First-principles data

formula; space group; functional; theoretical smallest direct gap [eV]; theoretical band gap with SOC [eV]
Pb2SiSe4; P21/c; HSE06; 2.45; 2.16
Bi2LaLi2Na; P-3m1, no. 164; HSE06; 1.28; 0.00